Simulation summary

We ran r2SCAN meta-GGA on the fluorine–carbon complex ($\mathrm{F_{i}}$–$\mathrm{C_{Si}}$) in α-quartz SiO$_{2}$ (overall spin moment 1 μB when the defect charge is -2, 0 μB when it is -3) (remark: it has rearranged away from the named sites; the pair isn't bound at some charges; an unsure charge correction; the carrier changes its orbital on the way; one vibration describes it poorly; from an extrapolated curve; such barriers missed their lab check, and real ones can be far lower) and found that its non-radiative electron-capture barrier by Marcus theory, starting from charge state -2 is 0.57 eV, its hole capture barrier E$_{b}$ (classical, CCD, initial charge state q = -3) is 1.61 eV and its Marcus hole-capture barrier, q = -3 is 0.74 eV.